formula	case	method	remark	⟨ICOHP⟩_F–Ga for added F bonded to 1 Ga and 1 H [eV]	⟨ICOBI⟩_F–Ga bond order for added F with 1 Ga and 1 H neighbours	F–H ICOHP averaged over added F coordinated to 1 Ga and 1 H [eV]	mean F–H ICOBI bond order of added F atoms bonded to 1 Ga and 1 H
GaN(0001), with three F for every four top Ga atoms, after adsorbing 5.7 HF per nm²	1.05 nm² cell	r²SCAN+rVV10	a rebuilt layer, which a real surface needn't reach; from a provisional projection; the polar slab has an unscreened field	-4.76	0.41	-5.73	0.40